Simulation summary

HSEsol run on WPd2 (Immm), +3% biaxial strain in the (001) plane, other dimensions held finished: lowest zone-center optical phonon frequency (negative if imaginary) = 102.6 cm^-1
r2SCAN meta-GGA run on Mg4RhCu (I422), +6.75% [110]/[001] shear strain finished: lowest zone-center optical phonon frequency (negative if imaginary) = 97.42 cm^-1
PET-MAD-S 1.6 (machine-learned potential) run on Ti4Ta4CrMo (P-1), -3.6% biaxial strain in the (001) plane, other dimensions held finished: lowest zone-center optical phonon frequency (negative if imaginary) = 93.56 cm^-1
MACE-MPA-0 (machine-learned potential) run on TiN (P-6m2) finished: lowest zone-center optical phonon frequency (negative if imaginary) = 420.0 cm^-1
PET-OMat-S (machine-learned potential) run on SnPbGe2 (Pmc21) finished: lowest zone-center optical phonon frequency (negative if imaginary) = 22.46 cm^-1
HSE06 hybrid DFT run on TiAuIn (P63/mmc) finished: lowest zone-center optical phonon frequency (negative if imaginary) = 54.14 cm^-1
HSE06+D3(BJ) run on Al4Se3S3 (Cm), +1% [001] uniaxial strain finished: lowest zone-center optical phonon frequency (negative if imaginary) = 55.21 cm^-1
r2SCAN meta-GGA run on LiRhIn2 (Fm-3m) finished: lowest zone-center optical phonon frequency (negative if imaginary) = 138.5 cm^-1, electron mean free path λ (300 K) = 11.41 nm
SevenNet-l3i5 (machine-learned potential) run on NiAl5 (I4/mcm) finished: lowest zone-center optical phonon frequency (negative if imaginary) = 105.3 cm^-1
rVV10 run on HfSnTe4 (P3m1) finished: lowest zone-center optical phonon frequency (negative if imaginary) = 14.81 cm^-1
HSE06 hybrid DFT run on TaAs (I41md) finished: lowest zone-center optical phonon frequency (negative if imaginary) = 127.9 cm^-1
BEEF-vdW run on HfTi2GaB (P4/mmm) finished: lowest zone-center optical phonon frequency (negative if imaginary) = 103.0 cm^-1
GFN1-xTB (tight binding) run on GeSi7 (Cm), -0.8% biaxial strain in the (001) plane finished: lowest zone-center optical phonon frequency (negative if imaginary) = 79.57 cm^-1
SG4 run on Li2PbSe3 (Imm2) finished: lowest zone-center optical phonon frequency (negative if imaginary) = 32.16 cm^-1
HSE06 hybrid DFT run on Ga2O3 (Pbcn), +2% strain along the [001] axis, no transverse cell relaxation finished: lowest zone-center optical phonon frequency (negative if imaginary) = 132.3 cm^-1
GGA-PBEsol run on Ti5Pd (Cmmm), +1% [100] uniaxial strain finished: lowest zone-center optical phonon frequency (negative if imaginary) = 73.81 cm^-1